compound & symmetry & case & method & result \\
\hline
orthorhombic CoMnTe$_2$ & Pmma, No. 51 & -3% equibiaxial strain in (001), other strain components zero & DFT (PBEsol) & mean distance to the nearest neighbour 2.556 Å; shortest distance from Te to its first shell of neighbours 2.553 Å; longest distance from Te to its first shell of neighbours 2.640 Å \\
rhombohedral Sn$_2$SeTe & R$\bar{3}$m, No. 166 & using the Ge$_2$SeTe cell parameters & DFT (PBEsol) & mean distance to the nearest neighbour 2.829 Å; mean distance from the Sn site to its 6 nearest neighbours 2.865 Å \\
RuIrCo2 & C2/m & +1.6% uniaxial strain along [010], other dimensions held & DFT (PBE) & mean distance to the nearest neighbour 2.583 Å; shortest distance from Co to its first shell of neighbours 2.578 Å; longest distance from Co to its first shell of neighbours 2.687 Å \\
A15 Mo$_3$Si & - & [110], [001] shear strain component = +1.5% & DFT (PBEsol) & mean distance to the nearest neighbour 2.501 Å; shortest distance from Mo to its first shell of neighbours 2.432 Å; longest distance from Mo to its first shell of neighbours 2.999 Å \\
IrMoO5 & Amm2 & +1.6% biaxial strain in the (001) plane, other dimensions held & DFT (PBEsol) & mean distance to the nearest neighbour 1.905 Å; shortest distance from O to its first shell of neighbours 1.781 Å; longest distance from O to its first shell of neighbours 2.044 Å \\
monoclinic VTa$_2$MoO$_8$ & Cm, No. 8 & +1% equibiaxial strain in (001), other strain components zero & DFT (PBE) & mean distance to the nearest neighbour 1.933 Å; shortest distance from Mo to its first shell of neighbours 1.777 Å; longest distance from Mo to its first shell of neighbours 1.777 Å \\
trigonal ScYN$_2$ & P3m1, No. 156 & +2% equibiaxial strain in (0001), other strain components zero & DFT (PBEsol) & mean distance to the nearest neighbour 2.352 Å; shortest distance from Sc to its first shell of neighbours 2.320 Å; longest distance from Sc to its first shell of neighbours 2.327 Å \\
Au$_2$FeSiS$_4$ & - & atomically thin sheet & DFT (PBE) & mean distance to the nearest neighbour 2.237 Å; height between the outermost atoms 4.905 Å; lattice constant a 6.297 Å; lattice constant b 7.495 Å; mean distance from the Fe site to its 6 nearest neighbours 2.544 Å \\
tetragonal Ru$_2$CaSrO$_6$ & I$\bar{4}$2m, No. 121 & +2% strain along [100], no Poisson relaxation & r2SCAN meta-GGA & mean distance to the nearest neighbour 2.068 Å; shortest distance from Sr to its first shell of neighbours 2.512 Å; longest distance from Sr to its first shell of neighbours 3.050 Å \\
orthorhombic ZrCe$_2$O$_6$ & Immm, No. 71 & +1.5% equibiaxial strain in (100), other strain components zero & DFT (PBE) & mean distance to the nearest neighbour 2.288 Å; shortest distance from Ce to its first shell of neighbours 2.358 Å; longest distance from Ce to its first shell of neighbours 2.412 Å \\
rhombohedral Ga$_2$NAs & R3m, No. 160 & [11$\bar{2}$0], [0001] shear strain component = +0.75% & DFT (PBE) & mean distance to the nearest neighbour 2.115 Å; shortest distance from As to its first shell of neighbours 2.366 Å; longest distance from As to its first shell of neighbours 2.485 Å \\
tetragonal FeGaBa$_2$O$_4$F$_2$ & I4/mmm, No. 139 & using the Ba$_2$ScGaO$_4$F$_2$ cell parameters & DFT-LDA & mean distance to the nearest neighbour 2.164 Å; mean distance from the Fe site to its 6 nearest neighbours 2.023 Å \\
MnFeNi & P3m1 & -2.25% uniaxial strain along [0001], other dimensions held & DFT (PBEsol) & mean distance to the nearest neighbour 2.352 Å; shortest distance from Ni to its first shell of neighbours 2.427 Å; longest distance from Ni to its first shell of neighbours 2.444 Å \\
Ga5ScN6 & Cm & on the lattice of Ga5AlN6 & DFT (PBEsol) & mean distance to the nearest neighbour 1.918 Å; mean distance from the Sc site to its 4 nearest neighbours 2.030 Å \\
Ca3NAs & Pnma & +1.5% biaxial strain in the (010) plane, other dimensions held & DFT (PBEsol) & mean distance to the nearest neighbour 2.529 Å; shortest distance from Ca to its first shell of neighbours 2.378 Å; longest distance from Ca to its first shell of neighbours 2.411 Å \\
orthorhombic Al$_3$Ag & Cmmm, No. 65 & +1.6% strain along [010], no Poisson relaxation & DFT (PBEsol) & mean distance to the nearest neighbour 2.833 Å; shortest distance from Al to its first shell of neighbours 2.833 Å; longest distance from Al to its first shell of neighbours 2.870 Å \\